Calculated properties

formula	space group	case	functional	remark	solute–vacancy binding energy (positive = attractive) [eV]
IrAl	Pm-3m, #221	Hf diffusing by the vacancy mechanism, on the Al sublattice, in a pair with one Al vacancy	DFT-r2SCAN	not checked against measurements; the ideal crystal is unstable in this method	0.20
Ni3Si	Pm-3m, #221	Y diffusing by the vacancy mechanism, on the Ni sublattice, in a pair with one Ni vacancy	optB86b-vdW on r²SCAN geometries	not checked against measurements	1.37